Relaxed structures from a DFT study of interstitial Al at the Si core of the Lomer edge dislocation in SiC (F-43m)

They can include metastable forms and reference structures, such as a clean host or a free molecule. Learned potentials proposed many of the starting structures, and made any amorphous part.

The defect in the dipole's cell (AlC280Si280, net moment 1 μB), relaxed in r2SCAN:
561
Lattice="15.3561 -15.482 -1.5404 15.3562 15.482 1.5401 0 0 12.3218" pbc="T T T"
Si 15.293 -13.819 0
C 16.942 -12.719 0
C 13.899 -12.649 0
Si 15.732 -9.391 0.002
Si 18.804 -9.43 0.007
Si 12.725 -9.312 0
Si 9.721 -9.2 0
C 14.265 -8.26 0.001
C 17.298 -8.298 0.004
C 20.409 -8.34 0.009
C 8.183 -8.183 0
C 11.261 -8.198 0
Si 6.652 -5.14 -0.003
Si 9.725 -5.149 -0.001
Si 12.747 -5.077 0.004
Si 15.754 -5.007 0.009
Si 18.828 -4.949 0.006
Si 21.972 -4.887 0.004
Si 25.119 -4.894 0.002
C 8.189 -4.152 -0.007
C 11.208 -4.063 0.004
C 5.189 -4.024 -0.008
C 14.202 -3.942 0.016
C 17.235 -3.871 0.005
C 20.352 -3.798 0.003
C 26.743 -3.801 0.001
C 23.548 -3.702 0.002
Si 7.053 -0.968 -0.009
Si 9.38 -1.024 -0.007
Si 4.154 -0.657 0.003
Si 12.289 -0.734 0.009
Si 1.101 -0.581 0.002
Si 15.302 -0.608 -0.002
Si 18.385 -0.526 0
Si 28.716 -0.519 0.001
Si 21.564 -0.369 0
Si 25.532 -0.367 0
C 15.05 -14.905 1.541
Si 14.059 -11.56 1.54
Si 17.103 -11.626 1.541
C 18.738 -10.553 1.541
C 15.648 -10.484 1.54
C 12.665 -10.368 1.54
Si 8.182 -7.17 1.539
Si 11.264 -7.178 1.54
Si 14.284 -7.195 1.541
Si 17.323 -7.193 1.543
Si 20.424 -7.199 1.543
C 6.64 -6.155 1.538
C 9.727 -6.163 1.539
C 12.776 -6.12 1.541
C 15.794 -6.093 1.544
C 18.865 -6.073 1.543
C 21.99 -6.046 1.542
Si 8.189 -3.147 1.534
Si 5.258 -2.982 1.536
Si 11.138 -3.019 1.54
Si 14.074 -2.848 1.545
Si 17.116 -2.768 1.541
Si 20.27 -2.672 1.541
Si 26.825 -2.675 1.541
Si 23.548 -2.545 1.541
C 6.78 -2.004 1.525
C 9.618 -2.041 1.535
C 12.487 -1.794 1.549
C 3.919 -1.743 1.54
C 15.492 -1.688 1.542
C 18.579 -1.619 1.541
C 28.517 -1.616 1.541
C 21.783 -1.485 1.541
C 25.312 -1.485 1.541
Si 10.205 1.397 1.511
Si 6.206 1.455 1.539
Si 3.019 1.605 1.54
Si 13.362 1.573 1.533
Si 16.439 1.651 1.538
Si 19.45 1.756 1.539
Si 27.637 1.759 1.54
Si 22.255 2.086 1.54
Si 24.829 2.086 1.54
C 8.124 2.403 1.517
C 11.623 2.636 1.534
C 4.743 2.668 1.54
C 14.783 2.746 1.538
C 17.827 2.829 1.54
C 20.704 3.052 1.54
C 26.378 3.052 1.54
C 23.541 3.325 1.54
Si 9.735 5.903 1.53
Si 6.588 5.956 1.549
Si 12.902 6.021 1.536
Si 15.989 6.085 1.54
Si 18.997 6.17 1.54
Si 22.001 6.283 1.54
C 8.177 7.092 1.54
C 11.288 7.098 1.536
C 14.416 7.168 1.539
C 17.458 7.225 1.54
C 20.462 7.287 1.54
Si 19.003 10.432 1.537
Si 12.903 10.52 1.541
Si 15.995 10.493 1.541
C 14.507 11.616 1.541
C 17.563 11.583 1.541
Si 15.294 -13.819 3.081
C 16.944 -12.719 3.081
C 13.9 -12.649 3.08
Si 15.733 -9.393 3.079
Si 18.807 -9.434 3.077
Si 12.725 -9.313 3.079
Si 9.72 -9.2 3.079
C 14.265 -8.262 3.078
C 17.301 -8.303 3.078
C 20.414 -8.345 3.078
C 8.181 -8.183 3.079
C 11.259 -8.199 3.079
Si 6.648 -5.139 3.079
Si 9.72 -5.147 3.078
Si 12.739 -5.074 3.078
Si 15.744 -5.001 3.078
Si 18.823 -4.947 3.077
Si 21.97 -4.887 3.079
Si 25.119 -4.894 3.081
C 8.184 -4.15 3.078
C 11.201 -4.06 3.077
C 5.183 -4.027 3.08
C 14.184 -3.928 3.078
C 17.225 -3.867 3.078
C 20.348 -3.796 3.079
C 26.742 -3.802 3.081
C 23.546 -3.702 3.08
Si 7.044 -1.005 3.08
Si 9.35 -1.036 3.078
Si 4.166 -0.661 3.082
Si 12.231 -0.702 3.076
Si 1.109 -0.58 3.081
Si 15.276 -0.599 3.079
Si 18.373 -0.523 3.08
Si 28.72 -0.518 3.081
Si 21.559 -0.368 3.08
Si 25.532 -0.368 3.08
C 5.88 0.394 3.083
C 10.508 0.363 3.077
C 2.779 0.522 3.082
C 13.603 0.497 3.079
C 16.684 0.567 3.08
C 19.773 0.671 3.08
C 27.316 0.672 3.08
C 22.726 1.069 3.08
C 24.36 1.069 3.08
Si 8.164 3.559 3.082
Si 11.474 3.74 3.079
Si 4.882 3.77 3.082
Si 14.619 3.84 3.08
Si 17.665 3.918 3.08
Si 20.611 4.104 3.08
Si 26.469 4.104 3.08
Si 23.54 4.29 3.08
C 9.77 4.748 3.082
C 6.574 4.783 3.084
C 12.975 4.905 3.08
C 16.073 4.991 3.08
C 19.057 5.114 3.08
C 22.012 5.276 3.08
C 25.066 5.276 3.08
Si 8.185 8.255 3.082
Si 11.286 8.25 3.081
Si 14.403 8.28 3.08
Si 17.448 8.296 3.079
Si 20.46 8.31 3.079
C 9.74 9.428 3.082
C 12.856 9.389 3.081
C 15.94 9.399 3.081
C 18.958 9.383 3.078
Si 14.623 12.719 3.081
Si 17.683 12.669 3.082
C 16.252 13.812 3.082
C 15.043 -14.907 4.621
Si 14.051 -11.56 4.621
Si 17.086 -11.624 4.621
C 15.637 -10.481 4.62
C 18.715 -10.541 4.618
C 12.661 -10.366 4.62
Si 8.181 -7.17 4.619
Si 11.263 -7.178 4.618
Si 14.282 -7.195 4.616
Si 17.318 -7.192 4.613
Si 20.413 -7.186 4.609
Si 23.535 -7.218 4.619
C 6.639 -6.155 4.62
C 9.726 -6.162 4.618
C 12.774 -6.12 4.615
C 15.791 -6.093 4.612
C 18.858 -6.067 4.612
C 21.984 -6.04 4.618
Si 8.189 -3.15 4.623
Si 5.257 -2.983 4.625
Si 11.138 -3.022 4.615
Si 14.075 -2.85 4.611
Si 17.117 -2.77 4.618
Si 20.27 -2.673 4.619
Si 26.825 -2.675 4.621
Si 23.547 -2.545 4.62
C 6.78 -2.007 4.633
C 9.619 -2.044 4.62
C 12.486 -1.794 4.604
C 3.921 -1.743 4.623
C 15.492 -1.689 4.617
C 18.579 -1.62 4.619
C 28.517 -1.616 4.62
C 21.782 -1.485 4.62
C 25.312 -1.485 4.62
Si 10.197 1.402 4.637
Si 6.208 1.453 4.626
Si 3.022 1.605 4.622
Si 13.361 1.574 4.624
Si 16.439 1.651 4.621
Si 19.449 1.756 4.621
Si 27.637 1.759 4.621
Si 22.255 2.086 4.62
Si 24.829 2.086 4.62
C 11.621 2.636 4.625
C 4.747 2.667 4.625
C 14.782 2.746 4.622
C 17.827 2.829 4.62
C 20.704 3.052 4.62
C 26.379 3.052 4.62
C 23.541 3.324 4.62
Si 6.594 5.948 4.62
Si 9.738 5.905 4.632
Si 12.903 6.021 4.624
Si 15.989 6.085 4.62
Si 18.997 6.171 4.62
Si 22 6.283 4.62
C 8.179 7.09 4.625
C 11.289 7.098 4.627
C 14.416 7.168 4.622
C 17.459 7.226 4.62
C 20.462 7.288 4.62
Si 19.001 10.431 4.62
Si 12.902 10.52 4.621
Si 15.995 10.494 4.621
C 14.507 11.615 4.621
C 17.562 11.584 4.621
C 8.137 2.4 4.651
C 20.378 -8.31 6.145
Si 15.755 -5.01 6.149
C 14.204 -3.946 6.139
Si 12.29 -0.741 6.145
C 10.607 0.306 6.144
Si 15.273 -13.818 6.161
C 16.899 -12.716 6.162
C 13.883 -12.648 6.161
Si 15.721 -9.389 6.159
Si 18.783 -9.42 6.155
Si 12.721 -9.311 6.159
Si 9.719 -9.199 6.16
C 14.258 -8.257 6.158
C 17.284 -8.291 6.156
C 8.181 -8.182 6.16
C 11.257 -8.197 6.159
Si 6.652 -5.141 6.162
Si 9.725 -5.15 6.159
Si 12.748 -5.079 6.153
Si 18.827 -4.95 6.156
Si 21.969 -4.886 6.159
Si 25.118 -4.892 6.161
C 8.189 -4.153 6.165
C 11.208 -4.065 6.152
C 5.19 -4.024 6.169
C 17.234 -3.872 6.155
C 20.351 -3.798 6.159
C 26.742 -3.801 6.161
C 23.546 -3.702 6.16
Si 7.055 -0.975 6.167
Si 9.377 -1.033 6.162
Si 4.157 -0.659 6.161
Si 1.103 -0.581 6.161
Si 15.302 -0.611 6.161
Si 18.384 -0.527 6.16
Si 28.717 -0.519 6.161
Si 21.564 -0.369 6.161
Si 25.532 -0.368 6.161
C 5.86 0.406 6.173
C 2.766 0.521 6.163
C 13.642 0.479 6.159
C 16.703 0.562 6.16
C 19.782 0.669 6.16
C 27.313 0.671 6.16
C 22.728 1.069 6.16
C 24.361 1.069 6.161
Si 8.089 3.562 6.204
Si 11.485 3.72 6.177
Si 4.844 3.783 6.161
Si 14.627 3.838 6.164
Si 17.67 3.918 6.161
Si 20.612 4.104 6.16
Si 26.466 4.105 6.16
Si 23.539 4.291 6.16
C 9.754 4.726 6.192
C 6.536 4.811 6.164
C 12.975 4.902 6.166
C 16.077 4.992 6.161
C 19.059 5.115 6.16
C 22.012 5.277 6.16
C 25.065 5.277 6.16
Si 11.286 8.256 6.164
Si 14.403 8.281 6.162
Si 17.448 8.297 6.161
Si 20.46 8.31 6.16
C 9.738 9.432 6.161
C 12.856 9.392 6.162
C 15.94 9.4 6.161
C 18.959 9.384 6.162
Si 14.624 12.719 6.161
Si 17.683 12.669 6.161
C 16.253 13.813 6.161
C 15.032 -14.908 7.702
Si 14.04 -11.559 7.701
Si 17.057 -11.621 7.702
C 15.618 -10.475 7.701
C 18.671 -10.521 7.701
C 12.654 -10.364 7.7
Si 8.184 -7.171 7.701
Si 11.266 -7.178 7.699
Si 14.282 -7.193 7.699
Si 17.315 -7.189 7.7
Si 20.41 -7.184 7.701
Si 23.529 -7.214 7.703
C 6.641 -6.159 7.701
C 9.73 -6.163 7.7
C 12.777 -6.116 7.698
C 15.79 -6.088 7.697
C 18.857 -6.068 7.7
C 21.981 -6.038 7.702
Si 8.204 -3.154 7.707
Si 5.268 -2.975 7.709
Si 11.172 -3.035 7.692
Si 14.124 -2.887 7.675
Si 17.139 -2.778 7.698
Si 20.278 -2.676 7.7
Si 26.824 -2.675 7.701
Si 23.549 -2.545 7.701
C 9.639 -2.055 7.696
C 6.809 -1.986 7.719
C 12.568 -1.862 7.655
C 3.924 -1.742 7.703
C 15.529 -1.706 7.696
C 18.598 -1.626 7.699
C 28.516 -1.617 7.701
C 21.79 -1.487 7.701
C 25.312 -1.485 7.701
Si 6.056 1.518 7.703
Si 13.449 1.545 7.71
Si 2.966 1.613 7.703
Si 16.472 1.645 7.703
Si 19.463 1.754 7.701
Si 27.629 1.759 7.701
Si 22.258 2.086 7.701
Si 24.828 2.087 7.701
C 11.74 2.611 7.711
C 4.62 2.689 7.705
C 14.829 2.743 7.703
C 17.846 2.83 7.7
C 20.711 3.054 7.701
C 26.374 3.054 7.7
C 23.542 3.325 7.701
Si 9.722 5.916 7.71
Si 6.542 6.013 7.68
Si 12.898 6.024 7.704
Si 15.989 6.087 7.701
Si 18.997 6.171 7.7
Si 22 6.283 7.7
C 8.161 7.107 7.701
C 11.282 7.103 7.706
C 14.414 7.169 7.702
C 17.458 7.226 7.701
C 20.462 7.288 7.7
Si 19.003 10.432 7.705
Si 12.903 10.522 7.702
Si 15.996 10.494 7.701
C 14.508 11.616 7.701
C 17.563 11.584 7.702
Si 10.565 1.193 7.788
C 7.71 2.553 7.802
Si 15.267 -13.817 9.242
C 16.886 -12.715 9.242
C 13.879 -12.648 9.241
Si 15.721 -9.388 9.243
Si 18.782 -9.419 9.249
Si 12.721 -9.311 9.241
Si 9.72 -9.199 9.241
C 14.258 -8.256 9.242
C 17.283 -8.29 9.245
C 8.182 -8.182 9.241
C 11.259 -8.196 9.241
Si 9.731 -5.151 9.24
Si 6.654 -5.144 9.241
Si 12.754 -5.078 9.24
Si 15.757 -5.007 9.241
Si 18.83 -4.951 9.244
Si 21.97 -4.886 9.244
Si 25.118 -4.892 9.243
C 8.194 -4.159 9.241
C 11.215 -4.063 9.239
C 5.191 -4.027 9.242
C 14.206 -3.938 9.24
C 17.24 -3.874 9.242
C 20.354 -3.798 9.242
C 26.743 -3.801 9.242
C 23.548 -3.702 9.242
Si 9.527 -1.052 9.239
Si 7.018 -0.96 9.244
Si 12.486 -0.87 9.228
Si 4.129 -0.662 9.245
Si 1.092 -0.582 9.242
Si 15.36 -0.619 9.241
Si 18.407 -0.529 9.241
Si 28.713 -0.519 9.241
Si 21.571 -0.369 9.241
Si 25.532 -0.367 9.241
C 10.954 0.068 9.215
C 5.819 0.424 9.248
C 13.746 0.449 9.241
C 2.743 0.522 9.243
C 16.75 0.555 9.24
C 19.801 0.667 9.241
C 27.308 0.67 9.241
C 22.734 1.069 9.241
C 24.363 1.07 9.241
Si 11.484 3.706 9.25
Si 4.774 3.803 9.246
Si 14.634 3.836 9.242
Si 17.674 3.918 9.241
Si 20.614 4.105 9.241
Si 26.462 4.106 9.241
Si 23.539 4.291 9.241
C 9.695 4.746 9.249
C 12.968 4.906 9.241
C 6.406 4.953 9.239
C 16.079 4.995 9.241
C 19.061 5.116 9.241
C 22.013 5.278 9.241
C 25.063 5.279 9.24
Si 11.284 8.259 9.243
Si 14.403 8.282 9.242
Si 17.447 8.296 9.242
Si 20.46 8.308 9.241
C 9.736 9.433 9.242
C 12.856 9.394 9.242
C 15.941 9.4 9.242
C 18.958 9.381 9.243
Si 14.623 12.719 9.241
Si 17.683 12.668 9.241
C 16.252 13.812 9.241
C 20.377 -8.31 9.257
Si 7.861 3.796 9.256
Al 8.539 1.443 9.37
Si 10.561 1.193 10.665
C 7.616 2.602 10.716
C 15.04 -14.907 10.782
Si 14.049 -11.559 10.781
Si 17.08 -11.623 10.782
C 15.633 -10.479 10.783
C 18.707 -10.536 10.788
C 12.66 -10.365 10.782
Si 8.185 -7.171 10.781
Si 11.267 -7.178 10.782
Si 14.284 -7.193 10.783
Si 17.318 -7.189 10.787
Si 20.413 -7.186 10.795
Si 23.534 -7.217 10.786
C 6.641 -6.159 10.781
C 9.731 -6.163 10.781
C 12.778 -6.117 10.783
C 15.792 -6.088 10.786
C 18.859 -6.067 10.79
C 21.985 -6.04 10.787
Si 8.205 -3.151 10.774
Si 5.268 -2.975 10.775
Si 11.171 -3.032 10.784
Si 14.12 -2.881 10.8
Si 17.138 -2.777 10.784
Si 20.279 -2.675 10.784
Si 26.824 -2.675 10.782
Si 23.55 -2.545 10.783
C 9.639 -2.051 10.782
C 6.809 -1.986 10.766
C 12.562 -1.851 10.813
C 3.923 -1.743 10.784
C 15.528 -1.704 10.785
C 18.598 -1.625 10.783
C 28.515 -1.617 10.782
C 21.791 -1.487 10.782
C 25.312 -1.485 10.782
Si 6.024 1.542 10.794
Si 2.952 1.616 10.785
Si 13.447 1.553 10.774
Si 16.473 1.646 10.778
Si 19.463 1.755 10.781
Si 27.627 1.759 10.781
Si 22.258 2.086 10.781
Si 24.828 2.087 10.781
C 11.766 2.603 10.774
C 4.583 2.692 10.785
C 14.836 2.742 10.777
C 17.849 2.83 10.781
C 20.712 3.054 10.781
C 26.373 3.054 10.781
C 23.542 3.326 10.781
Si 9.721 5.917 10.782
Si 6.54 6.013 10.807
Si 12.898 6.024 10.78
Si 15.989 6.086 10.781
Si 18.997 6.17 10.782
Si 22.001 6.283 10.781
C 8.159 7.108 10.787
C 11.282 7.104 10.781
C 14.414 7.169 10.781
C 17.458 7.225 10.782
C 20.462 7.287 10.781
Si 19.003 10.431 10.782
Si 12.903 10.522 10.782
Si 15.996 10.494 10.782
C 14.508 11.617 10.782
C 17.564 11.584 10.782
C 10.623 0.301 12.328
C 5.851 0.409 12.314
C 2.76 0.52 12.322
C 13.647 0.48 12.321
C 16.705 0.562 12.321
C 19.783 0.669 12.322
C 27.312 0.671 12.322
C 22.728 1.069 12.322
C 24.361 1.069 12.322
Si 8.058 3.569 12.29
Si 11.486 3.714 12.301
Si 4.833 3.788 12.327
Si 14.628 3.837 12.316
Si 17.67 3.918 12.321
Si 20.613 4.104 12.321
Si 26.466 4.105 12.321
Si 23.539 4.291 12.321
C 9.747 4.723 12.294
C 6.522 4.826 12.333
C 12.974 4.902 12.316
C 16.077 4.992 12.321
C 19.059 5.115 12.322
C 22.013 5.277 12.322
C 25.065 5.277 12.321
Si 11.286 8.256 12.321
Si 14.403 8.281 12.321
Si 17.447 8.295 12.322
Si 20.461 8.308 12.321
C 9.738 9.432 12.324
C 12.856 9.392 12.322
C 15.941 9.4 12.322
C 18.958 9.381 12.321
Si 14.623 12.718 12.323
Si 17.683 12.668 12.324
C 16.251 13.812 12.323
